DFT results

the reaction Al(CH3)BrCl* → Al(CH3)Cl* + Br* on Al-terminated D023-ZrAl3(110) was studied in harmonic transition-state theory on rev-vdW-DF2 (remark: this method missed its lab check on barriers), where its log10 of the rate constant of the forward reaction in s⁻¹ at 200 °C equals 12.0, its log10 of the rate constant of the forward reaction in s⁻¹ at 300 °C equals 12.1, its log10 of the rate constant of the forward reaction in s⁻¹ at 400 °C equals 12.1, its lg(k_rev/s⁻¹) at 300 °C, site-normalised, unit coverages equals 11.3 and its reactive sticking coefficient at 300 °C (log10) equals 0.0.

the dissociation AlO* → Al* + O* on Al/Ru-terminated RuAl(110) was studied in harmonic transition-state theory on r²SCAN+rVV10//rev-vdW-DF2 (remark: the same calculation in rev-vdW-DF2 missed its lab check on barriers; the slab's lower magnetic state isn't used), where its log10 of the rate constant of the forward reaction in s⁻¹ at 200 °C equals 10.7, its log10 of the rate constant of the forward reaction in s⁻¹ at 300 °C equals 11.0, its log10 of the rate constant of the forward reaction in s⁻¹ at 400 °C equals 11.3 and its lg(k_rev/s⁻¹) at 300 °C, site-normalised, unit coverages equals 9.2.

Within harmonic transition-state theory on optB88-vdW//rev-vdW-DF2, SiH2Br2* → SiH2Br* + Br* on Si-terminated ZrSi2(021) (c < a < b) (remark: the same calculation in rev-vdW-DF2 missed its lab check on barriers; the saddle is mainly another motion than the bond's breaking) is found to have a log10 of the rate constant of the forward reaction in s⁻¹ at 200 °C of 10.1, a log10 of the rate constant of the forward reaction in s⁻¹ at 300 °C of 10.5, a log10 of the rate constant of the forward reaction in s⁻¹ at 400 °C of 10.8, a lg(k_rev/s⁻¹) at 300 °C, site-normalised, unit coverages of -3.4 and a reactive sticking coefficient at 300 °C (log10) of -1.5.

the reaction Ru(acac)2(CO)2* + O* → Ru(acac)2(CO)* + CO2* on Ru(0001) precovered with 7.5 O per nm² (1.59 nm² cell, acac: acetylacetonate) was studied in harmonic transition-state theory on RPBE//rev-vdW-DF2 (remark: only an estimate, as no saddle converged; may be too fast, as any rise to the separated fragments isn't counted), where its 200 °C forward rate constant per site at unit coverages, log10(k/s⁻¹) equals -9.5, its 300 °C forward rate constant per site at unit coverages, log10(k/s⁻¹) equals -5.6 and its 400 °C forward rate constant per site at unit coverages, log10(k/s⁻¹) equals -2.8.

the reaction Ni(iPr-amd)2* → Ni(iPr-amd)* + iPr-amd* on Al/Ni-terminated NiAl(110) precovered with 0.6 iPr-amd per nm² (1.64 nm² cell, iPr-amd: N,N'-diisopropylacetamidinate) was studied in harmonic transition-state theory on optB88-vdW//rev-vdW-DF2 (remark: the same calculation in rev-vdW-DF2 missed its lab check on clean surfaces' barriers; the layer rearranges into a higher form than its reference, and a lower one may exist; the barrier may be far too high, as the path may not begin at the reactant's lowest pose; the barrier may be far too high, as the top wasn't joined to the reactant; no saddle, as the path falls straight to the products; may be too fast, as any rise to the separated fragments isn't counted), where its log10 of the rate constant of the forward reaction in s⁻¹ at 200 °C equals 2.1, its log10 of the rate constant of the forward reaction in s⁻¹ at 300 °C equals 3.8 and its log10 of the rate constant of the forward reaction in s⁻¹ at 400 °C equals 5.0.

Within harmonic transition-state theory on r²SCAN+rVV10//rev-vdW-DF2, the reaction SiH2Cl2* → SiH2Cl* + Cl* on Co/Si-terminated CoSi(100) precovered with 13.7 Si per nm² (1.17 nm² cell) (remark: the same calculation in rev-vdW-DF2 missed its lab check on clean surfaces' barriers; the slab's lower magnetic state isn't used) is found to have a log10 of the rate constant of the forward reaction in s⁻¹ at 200 °C of 4.5, a log10 of the rate constant of the forward reaction in s⁻¹ at 300 °C of 5.8, a log10 of the rate constant of the forward reaction in s⁻¹ at 400 °C of 6.7, a lg(k_rev/s⁻¹) at 300 °C, site-normalised, unit coverages of -3.1 and a reactive sticking coefficient at 300 °C (log10) of -6.7.

the reaction Ni(iPr-amd)2* → Ni(CH3CH(CH3)NC(CH2)NCH(CH3)CH3)(iPr-amd)* + H* on Ni/Si-terminated NiSi(111) precovered with 3.9 CH3 per nm² (1.54 nm² cell, iPr-amd: N,N'-diisopropylacetamidinate) was studied in harmonic transition-state theory on RPBE//rev-vdW-DF2 (remark: an adsorbed state may be short-lived; the surface itself rearranges; the layer rearranges into a higher form than its reference, and a lower one may exist; may be too fast, as any rise to the separated fragments isn't counted; the reactant is unbound in this method, so this means little), where its log10 of the rate constant of the forward reaction in s⁻¹ at 200 °C equals -37.1, its log10 of the rate constant of the forward reaction in s⁻¹ at 300 °C equals -29.3 and its log10 of the rate constant of the forward reaction in s⁻¹ at 400 °C equals -23.8.

the reaction N2O* → NO* + N* on Ir(111) precovered with 2.5 Me-amd per nm² (1.61 nm² cell, Me-amd: N,N'-dimethylacetamidinate) was studied in harmonic transition-state theory on optB88-vdW//rev-vdW-DF2 (remark: the same calculation in rev-vdW-DF2 missed its lab check on clean surfaces' barriers; the barrier may be too high, as the path starts above the reactants' lowest state), where its log10 of the rate constant of the forward reaction in s⁻¹ at 200 °C equals 4.8, its log10 of the rate constant of the forward reaction in s⁻¹ at 300 °C equals 6.2, its log10 of the rate constant of the forward reaction in s⁻¹ at 400 °C equals 7.2, its lg(k_rev/s⁻¹) at 300 °C, site-normalised, unit coverages equals -2.4 and its log₁₀ of the reaction probability per gas-surface collision at 300 °C, without blocking by the layer equals -0.6.